Computed values

formula, space group, case, functional, remark, result
Nb2V3Mo2 (10-11) surface, #166, d_slab = 3.7 Å, r²SCAN, -, density of states within about 0.2 eV of the Fermi level 1.188 states/eV per atom
Sr2Cu2Zn, Immm, "(100) surface, 4.2 Å film", HISS, doubtful, density of states within about 0.2 eV of the Fermi level 0.416 states/eV per atom
LaPtGa3, #107, -, HSE06, -, density of states within about 0.2 eV of the Fermi level 0.365 states/eV per atom
CuGe2P3, #44, -, rev-vdW-DF2, -, density of states within about 0.2 eV of the Fermi level 0.077 states/eV per atom
ScHfN2, R-3m, "(11-20) surface, 6.3 Å film", r2SCAN+SOC, doubtful, density of states within about 0.2 eV of the Fermi level 0.626 states/eV per atom
Y3AuZn2 (110) surface, #123, d_slab = 10.0 Å, r²SCAN, -, density of states within about 0.2 eV of the Fermi level 0.724 states/eV per atom
TaW3, #71, -, WC, -, density of states within about 0.2 eV of the Fermi level 0.378 states/eV per atom; mean Fermi velocity 7.772 10⁵ m/s
SrHfIr2Al (100) surface, #119, d_slab = 4.2 Å, optB88-vdW, -, density of states within about 0.2 eV of the Fermi level 0.812 states/eV per atom